Computed values

At the GGA-PBEsol level, the band of the umbrella of CH3 bonded to Si (3 modes per cell) at the reacting site after the step Hf-O-H* + SiMe3(NMe2) → Hf-O-SiMe3* + HNMe2 (earlier: HfCl4 binds at O-H and loses Cl as HCl, then H2O replaces the grafted group's Cl with OH, releasing HCl (three times)) on α-cristobalite SiO2(101) slab bearing 4.9 single silanols (≡Si-OH) per square nanometer of surface (cell area 1.6 nm²) (remark: not checked against measurements; another conformer than in r2SCAN+rVV10; a dipole slope is far from the other methods'; the product may have lower forms) shows an IR band intensity per simulation cell (electric field along the surface normal) of 41 km/mol. At the GGA-PBEsol level, the band of the rock of CH3 bonded to C (mixed with the rock of CH3 bonded to N; the highest in wavenumber of 3 such; 2 modes per cell) at the reacting site after the step O-H* + Hf(NEtMe)4 → O-Hf(NEtMe)3* + HNEtMe on OH/H-terminated Si(100)-(2×1) (one of each per dimer, all OH on the same side of the dimer row) (cell area 1.2 nm²) (remark: not checked against measurements; the product may have lower forms) shows an IR band intensity per simulation cell (electric field along the surface normal) of 1.3 km/mol.